Simulation summary

1. NbPb$_{2}$InO$_{6}$ in P4/mmm: r²SCAN (remark: doubtful) mean electron effective mass 0.48 m_e
2. wurtzite AlN, +1% strain applied along the [11$\bar{2}$0] axis: MEAM (force field) energy relative to the unstrained cell 0.557 meV/atom, uniaxial stress, positive in tension 1.506 GPa
3. Cs$_{2}$SeBr$_{6}$ in Fm$\bar{3}$m, under biaxial strain of -0.5% in the (001) plane: GGA-PBE volume 35.1 Å³/atom
4. ZnCdSeTe in Pmm2, under biaxial strain of -1.6% in the (100) plane: BLYP+D3 volume 28.6 Å³/atom
5. CoTe in P63/mmc: MACE-MPA-0 (machine-learned potential) (remark: without LO-TO splitting) highest zone-center phonon frequency 228 cm-1
6. InAuSeTe in R3m, uniaxially strained by +2.4% along [0001], zero transverse strain: GGA-PBE mean distance to the nearest neighbour 2.712 Å, shortest distance from Au to its first shell of neighbours 2.639 Å, longest distance from Au to its first shell of neighbours 2.639 Å
7. PtCrTe$_{4}$ in P2/m: rev-vdW-DF2 computed band gap 0.00 eV
8. 6H-SiC: LDA (remark: doubtful: it includes the strain energy of another functional's geometry) energy relative to the P3m1 structure -0.28 meV/atom
9. CrPCl, sheet, +3% uniaxial strain in its plane, at right angles to a shortest lattice vector: r²SCAN (remark: doubtful) electron affinity 5.41 eV
10. Cd$_{8}$Se$_{5}$Te$_{3}$ in P3m1, under biaxial strain of -3% in the (0001) plane: GGA-PBEsol volume 29.4 Å³/atom
11. GdBN2 in R-3c: PBE+U largest spin moment on one atom 6.850 μB
12. Al$_{3}$Ga$_{2}$Sc$_{2}$N$_{7}$ in Cm, (001) biaxial strain, ε$_{∥}$ = -3.6%, ε$_{⊥}$ = 0: GGA-PBEsol mean distance to the nearest neighbour 1.984 Å, shortest distance from Sc to its first shell of neighbours 2.074 Å, longest distance from Sc to its first shell of neighbours 2.175 Å
13. GaAl$_{2}$P$_{3}$ in Cc: PET-OMat-S (machine-learned potential) energy relative to the Imm2 order -0.008 meV/atom
14. rocksalt ScN in Fm$\bar{3}$m: LDA Poisson's ratio (Hill average) 0.190, longitudinal speed of sound in a polycrystal 10.00 km/s, transverse speed of sound in a polycrystal 6.184 km/s, elastic Debye temperature 916.5 K; vs measured: Debye temperature = 721 K
15. BN in Fm$\bar{3}$m: r²SCANh computed band gap 1.77 eV; vs measured: BN (phase not stated): band gap = 6.4 eV (300 K, indirect)
16. ZnMg$_{5}$O$_{6}$ in P2/m, +1.5% [001]/[100] shear strain: HSE computed band gap 5.19 eV